First-principles data

tetragonal ScYAs2O8 [I-4m2], neutral interstitial hydrogen atom (H_i), 36 atoms/cell
functional: DD-RSH-CAM
calculated gap between filled and empty levels: 3.672 eV
net spin moment of the cell: 1 μB
largest spin moment on one atom: 0.228 μB

cubic rhodium gallium antimonide (RhGaSb) [F-43m], (110)-oriented surface, t_film = 4.3 Å
functional: EV93
work function: 3.9 eV

tetragonal intermetallic VFe2Ni [P4/mmm]
functional: r2SCAN
remark: doubtful
lattice constant a: 3.604 Å
lattice constant c: 3.578 Å

kawazulite (Bi2Te2Se), substitutional zirconium on the bismuth site (Zr_Bi), 1 out of 14
functional: r2SCAN+D3(BJ)
remark: doubtful
substitution energy: -1.9 eV

Sc6IrSb2 [P31m], neutral Sc vacancy (12-fold site), 27-atom cell
functional: r2SCAN
density of states within about 0.4 eV of the Fermi level: 0.870 states/eV per atom

rhombohedral calcium mercury iodide (Ca2HgI4) [R-3m], neutral mercury vacancy defect (Vac_Hg), 28-atom supercell, referenced to the pure elements
functional: LDA
remark: doubtful: it includes the strain energy of another functional's geometry
formation energy: -0.4 eV

monoclinic indium hafnium selenide (In2HfSe3) [P2_1/m], free-standing 2D crystal, 1 layer thick
functional: r2SCAN+rVV10
ionization energy: 4.4 eV

trigonal intermetallic Ti6GaSn2 [P31m], neutral tin vacancy defect (Vac_Sn), 27 atoms/cell
functional: r2SCAN
mean outward shift of the defect site's first shell of neighbours: -0.061 Å
largest shift of a host atom: 0.249 Å